[transition-state theory on ωB97M-V//r2SCAN+rVV10] amorphous HfO2 surface bearing 6.7 OH groups per nm², reaction O-[C3H9Si]* + HfCp(NMe2)3 → O-Hf(C5H5)(NMe2)2* + [C3H9Si]NMe2 (HfCp(NMe2)3 = (cyclopentadienyl)tris(dimethylamido)hafnium) at a full inhibitor layer of (dimethylamino)trimethylsilane (bound by SiMe3(NMe2) + H* → SiC3H9* + C2H7N; 2.5 per nm²), less one molecule per cell,, 1.19 nm² periodic slab, gas held at 10 Pa (remark: not checked against measurements; from a constrained structure, not a true saddle; one patch of a glass that a learned potential made; the true top may be higher; with estimated vibrations): common logarithm of the forward reaction rate coefficient (per second, from the adsorbed state) at 250 °C = -6.8
[HSE] zincite (ZnO), Ag_Zn center, spin magnetic moments of 2 and 1 μB in charge states +1 and 0, respectively (remark: such barriers missed their lab check, and real ones can be far lower): nonradiative electron capture barrier in the Marcus approximation, charge state +1 before capture = 1.35 eV, classical activation energy for hole capture at charge 0, from the CC diagram = 0.03 eV, Marcus barrier for hole capture in charge state 0 = 0.03 eV
[a collision-limit estimate on PBE0-D3(BJ)] gas-phase reaction Ir(mmp)3 → Ir(mmp)2 + mmp, mmp: 1-methoxy-2-methyl-2-propoxo (remark: not checked against measurements): upper-bound log10 k(p→∞) at 200 °C, with k in s⁻¹ = -1.0, upper-bound log10 k(p→∞) at 300 °C, with k in s⁻¹ = 3.0, upper-bound log10 k(p→∞) at 400 °C, with k in s⁻¹ = 5.8
[r2SCAN+rVV10] amorphous SiO2 surface bearing 4.1 OH groups per nm², reaction O-H* + HfCl4 → O-HfCl3* + HCl at a full inhibitor layer of (3-aminopropyl)triethoxysilane (bound by APTES + H* → SiC7H18NO2* + C2H6O; 1.4 per nm²), less one molecule per cell,, supercell area of 1.45 nm² (remark: one patch of a glass that a learned potential made; the slab has a lower form): q_Bader of the reacting O atom at the transition state = -1.51 e, q_Bader of the reacting H atom at the transition state = 0.46 e, q_Bader of the reacting Hf atom at the transition state = 2.52 e, q_Bader of the reacting Cl atom at the transition state = -0.47 e
[GGA-PBEsol] Ba:ZrO2 in the antipolar Pbca phase, 3.12 cation% Ba, with compensating V_O on 1.56% of O sites, in-plane cell vectors of the polar phase's (001) plane scaled by 0% biaxial strain, own orientation of lowest energy, one special quasi-random Zr31BaO63 cell (remark: not checked against measurements): smallest pseudocubic lattice constant = 5.052 angstrom, middle pseudocubic lattice parameter = 5.092 angstrom, max(apc, bpc, cpc) = 5.276 angstrom
[r2SCAN+rVV10] pristine Ru(0001), reaction Ru(chd)(CO)3 → C9H7O3Ru* + H* (by C-H scission; Ru(chd)(CO)3 = tricarbonyl(1,3-cyclohexadiene)ruthenium) at a full inhibitor layer of butylphosphonic acid (bound by BuPO3H2 → PC4H10O3* + ½ H2; 5.7 per nm²), less one molecule per cell,, supercell area of 1.57 nm² (remark: the reference layer relaxed to a lower form): q_Bader of the reacting C atom at the transition state = -0.10 e, q_Bader of the reacting H atom at the transition state = -0.10 e
[GGA-PBEsol] otherwise H-covered Si(001)-2×1, band of the rock of AsH2 bonded to Ge (one mode per cell) at the reacting site after the step AsH3(g) → AsH2* + H* (at the two atoms of one dimer (bare Ge and bare Ge)), 2.4 nm² cell (remark: not checked against measurements; the product may have lower forms): infrared intensity per cell for polarization perpendicular to the surface = 0.8 km/mol
[HSE06-D3(BJ)//r2SCAN+rVV10] otherwise H-terminated GaN(0001) with one Al atom substituted at the nearest equivalent top-layer site not bonded to the reaction site, reaction CH3* + H* → CH4(g) (recombinative desorption) at two neighbouring top atoms (Ga-CH3 and Ga-H), three-quarters of the surface atoms H-terminated, A = 1.05 nm² per cell (remark: not checked against measurements): net reaction energy to the desorbed, separated products = 2.28 eV, reaction energy ΔE before by-product desorption, products adsorbed = 2.07 eV, product desorption energy = 0.21 eV
[r2SCAN+rVV10] amorphous SiOC (9 at.% C, no H, modeled as Si42C10O64), reaction Si-O + H2 → Si-H + H-O of one molecule with one Si-O bond, for cleavage of one 1.67 Å bond selected for a low transition-state energy, where the attacked Si has 4 O neighbors and the departing O has 2 Si neighbors, with an Si–O–Si angle of 158° (remark: barely checked against measurements; the glass is a bond-switching model; probably about 0.2 eV too low, to judge by coupled cluster on molecules): E(TS) − E(free molecule) − E(empty glass) = 1.50 eV, barrier height from the molecule's lowest-energy configuration adjacent to the bond = 1.59 eV
[HSE06 on r2SCAN+rVV10 geometries] MoS2/MoS2/WS2 trilayer (bottom to top) with AbA BaB AcA stacking, registry given bottom first, anions in caps, strained to a shared lattice constant a (remark: not checked against measurements): calculated band gap Eg = 1.5 eV
[transition-state theory on PBEsol with r2SCAN+rVV10's prefactor] isolated Rh adatom at a close-packed step edge of Mo(110) (remark: the same calculation in r2SCAN+rVV10 missed its lab check on barriers): step-down hop rate per path at 25 °C = 2.5e-08 s⁻¹, step-down hop rate per path at 100 °C = 0.00024 s⁻¹, step-down hop rate per path at 250 °C = 8.7 s⁻¹, step-down hop rate per path at 400 °C = 2900 s⁻¹
[PBEsol on rescaled r2SCAN geometries] RuO2 (P42/mnm), H trapped at a vacancy of O, H next to 3 Ru and 1 O (remark: not checked against measurements; run without spin, though r2SCAN would give the crystal moments): interstitial H–vacancy binding energy without zero-point correction (positive = attractive) = 1.20 eV, trapping energy of interstitial hydrogen at the vacancy (positive if trapping is favourable, including r2SCAN zero-point energy) = 1.34 eV